Calculations on the random-alloy phase of Co2Mn0.5Ta0.5Al [Fm-3m, #225] with r²SCAN yield a volume of 12.2 Å³ per atom.
Calculations on a random alloy of WS1.25Se0.75 [P63/mmc] with r2SCAN+rVV10 yield a volume of 19.1 Å³ per atom.
Calculations on the random-alloy phase of Cr0.5V0.5Si2 [P6_222, #180] with r²SCAN yield a volume of 12.1 Å³ per atom.
Calculations on Hg2ZnSe3 [Cc, #9] with r2SCAN+rVV10 yield a volume of 26.6 Å³ per atom.
With r2SCAN+rVV10, we obtain for the random-alloy phase of Sb0.733As1.267Te3 [R-3m, #166] a volume of 30.2 Å³ per atom.
With r2SCAN+rVV10, we obtain for Tl2PbS2 [P-3m1, #164] a volume of 28.6 Å³ per atom.
With r²SCAN, we obtain for the random-alloy phase of Zr2InN0.5C0.5 [P6_3/mmc, #194] a volume of 17.9 Å³ per atom.
Calculations on the random-alloy phase of Al1.5Ga0.5O3 [C2/m, #12] with r²SCAN yield a volume of 9.6 Å³ per atom.
With r²SCAN, we obtain for MgZnO2 [P3m1, #156] a volume of 11.8 Å³ per atom.
Calculations on Ti4C3O [R-3m, #166] with r²SCAN yield a volume of 10.1 Å³ per atom.
With r²SCAN, we obtain for chalcopyrite BeGeP2 a volume of 17.5 Å³ per atom.
With r²SCAN, we obtain for the random-alloy phase of Cu2VAsO7 [C2/c, #15] a volume of 13.0 Å³ per atom.